{"formula": "In4PdZn", "sg": "P4/mmm", "xc": "LDA", "remark": "without LO-TO splitting", "highest optical phonon frequency at Γ [cm^-1]": 184}
{"formula": "Ga5MoNiTi", "sg": "Pmm2", "xc": "PBEsol", "DOS within ~0.2 eV of E_F [states/eV per atom]": 0.642}